Simulation summary

| Compound | Space group | System | Functional | Result |
|---|---|---|---|---|
| MgBr₂ (magnesium bromide) | - | freestanding sheet | TPSS | theoretical band gap Eg 4.68 eV |
| SrAgSi3 | I4mm | - | PET-MAD-S 1.6 (machine-learned potential) | stiffness matrix element C44 46.58 GPa; νH 0.312; polycrystalline P-wave velocity 4.920 km/s; speed of sound (shear waves, polycrystal) 2.570 km/s; elastic Debye temperature θD 316.9 K |
| PbTiTe3 | - | sheet | DFT (PBE) | density of states within about 0.2 eV of the Fermi energy 0.531 states/eV per atom |
| ZrAl₂ (zirconium dialuminide) | No. 227 | - | PET-MAD-S 1.6 (machine-learned potential) | shear modulus (VRH average) 99.18 GPa; polycrystalline Young's modulus (Hill) 229.2 GPa; stiffness matrix element C11 256.9 GPa; stiffness matrix element C12 37.89 GPa; stiffness matrix element C44 92.84 GPa; νH 0.155 |